Simulation summary

amorphous HfO2 surface bearing 6.7 OH groups per nm², reaction Si2H6 → SiH3* + SiH3*, 1.19 nm² cell, gas at 10 Pa by transition-state theory on HSE06-D3(BJ)//r²SCAN+rVV10 (remark: r2SCAN+rVV10 missed its lab check on sticking probabilities; one patch of a glass that a learned potential made; other bonds change too; the product can fall back, so it assumes a further step that takes 1 s; with estimated vibrations) → log10(r_net / s⁻¹) per site at 150 °C, competing reactions neglected -4.5, log10(r_net / s⁻¹) per site at 250 °C, competing reactions neglected -6.2, log10(r_net / s⁻¹) per site at 350 °C, competing reactions neglected -7.4, log10(r_net / s⁻¹) per site at 450 °C, competing reactions neglected -8.2
SiOCH model surface of methylated a-SiO2 (2.8 Si-CH3/nm², 1.4 OH/nm²), reaction AlH3(NMe3) → AlH3* + NMe3 (AlH3(NMe3) = trihydrido(trimethylamine)aluminium) at a full inhibitor layer of (dimethylamino)trimethylsilane (bound by SiMe3(NMe2) + H* → SiC3H9* + C2H7N; 0.7 per nm²), 1.45 nm² cell, gas at 10 Pa by transition-state theory on HSE06-D3(BJ)//r²SCAN+rVV10 (remark: not checked against measurements; no saddle was found; one patch of a glass that a learned potential made; the products lie above the transition state; the slab may have a lower form; with estimated vibrations) → log10(r_net / s⁻¹) per site at 150 °C, competing reactions neglected -4.0, log10(r_net / s⁻¹) per site at 250 °C, competing reactions neglected -2.9, log10(r_net / s⁻¹) per site at 350 °C, competing reactions neglected -2.2